4H-SiC (space group P6_3mc), vacancy-nitrogen pair (Vac_Si–N_C), 4H polytype, charge -2, spin 1/2, on the hexagonal site of C and the quasi-cubic site of Si, about C1 symmetry, nucleus: C with 3 Si at 1.78 Å, 3.38 Å from the atom with the most spin | r²SCAN on HSE06 geometries (remark: in a test radical the isotropic part was over 25% off the all-electron value) | carbon-13 contact hyperfine coupling 21.5 MHz | ¹³C anisotropic hyperfine parameter b (A∥ = a + 2b) 7.31 MHz
cubic diamond (C), hydrogen-carbon pair (H_i–C_i), charge 0, spin 1/2, about Cs symmetry, nucleus: C with 4 C at 1.49 to 1.56 Å, 2.21 Å from the atom with the most spin, mean of 2 alike | PBEsol on HSE06 geometries | carbon-13 contact hyperfine coupling 35.1 MHz | ¹³C anisotropic hyperfine parameter b (A∥ = a + 2b) 3.25 MHz | Voronoi spin population of the atom 0.029 electrons